Computed values

formula & system & functional & remark & shortest bond from adsorbate C to surface W [angstrom] \\
\hline
thiophene adsorbed on bare W(110) & coverage 0.88 per nm², intact & vdW-DF2 & at best metastable, as a reacted form is lower in r2SCAN+rVV10 & 2.25 \\